{"compound": "ScHfN2", "space_group": "P6_3/mmc", "system": "neutral antisite Sc on the Hf sublattice, relative to the pure elements, supercell of 32 atoms", "method": "HSE06", "remark": "doubtful: it includes the strain energy of another functional's geometry", "E_f [eV]": -0.48}
{"compound": "PtSSe", "system": "I dopant on a Se site (site 3 of 4) in a sheet, on 1 of 12 sublattice sites", "method": "LDA", "remark": "doubtful: it includes the strain energy of another functional's geometry", "ΔE_sub [eV]": 0.44}
{"compound": "TiGe (001)", "space_group": "Cmcm", "system": "film thickness 16.5 Å", "method": "r2SCAN+SOC", "DOS near EF (about ±0.2 eV) [states/eV per atom]": 0.506}
{"compound": "Pd2AgCu5", "space_group": "I4/mmm", "system": "neutral vacant Pd site, 32-site supercell", "method": "AM05", "DOS near EF (about ±0.4 eV) [states/eV per atom]": 0.327}
{"compound": "CsSrSbBr6 (11-20)", "space_group": "P312", "system": "film thickness 3.8 Å", "method": "PET-MAD-S 1.6 (machine-learned potential)", "surface energy σ [J/m2]": 0.19}
{"compound": "InAl4P2As3", "space_group": "I-4m2", "method": "PBEsol", "calculated largest spacing between adjacent energy levels near the Fermi level [eV]": 1.197, "calculated E_gap (HOMO-LUMO) [eV]": 1.197}
{"compound": "α-tantalum hemicarbide", "space_group": "P-3m1", "system": "Sc dopant on a Ta site, on 1 of 18 sublattice sites", "method": "HSE06", "DOS near EF (about ±0.4 eV) [states/eV per atom]": 0.209}
{"compound": "Rh2Al5", "space_group": "P63/mmc", "system": "Mo substituting for Rh (12-fold site), 1 in 8", "method": "HSE06", "remark": "doubtful: it includes the strain energy of another functional's geometry", "ΔE_sub [eV]": 3.14}
{"compound": "CaZrV2O8", "space_group": "I-4m2", "method": "r2SCAN+D3(BJ)-ATM", "formation energy [eV/atom]": -3.08}
{"compound": "Na5InS4", "space_group": "P21/m", "system": "neutral S interstitial, 40-atom cell, from the pure elements", "method": "PBEsol", "E_f [eV]": 0.58}
{"compound": "Ta2W2S7Te", "space_group": "P1", "system": "V substituting for Ta (4-fold site), 1 in 4", "method": "LDA", "remark": "doubtful: it includes the strain energy of another functional's geometry", "ΔE_sub [eV]": 0.35}
{"compound": "MgAgBi (110)", "space_group": "F-43m", "system": "film thickness 7.0 Å", "method": "PET-OMat-S (machine-learned potential)", "surface energy σ [J/m2]": 0.45}
{"compound": "HfNb5B4", "space_group": "P4/m", "method": "PBEsol", "DOS near EF (about ±0.4 eV) [states/eV per atom]": 0.413, "energy relative to the composition-weighted average of Nb3B2 and Hf3B2 in their P4/mbm forms [meV atom⁻¹]": 11.18}
{"compound": "Ag6Cu3AlIn2", "space_group": "C2/m", "method": "r2SCAN", "formation energy [eV/atom]": 0.02}
{"compound": "Fe6AlGaSi4", "space_group": "P6/mmm", "method": "PBEsol", "bulk modulus B [GPa]": 182}
{"compound": "Mg2TaN3 (100)", "space_group": "Cmc2_1", "system": "film thickness 15.2 Å", "method": "r2SCAN", "surface energy σ [J/m2]": 1.33}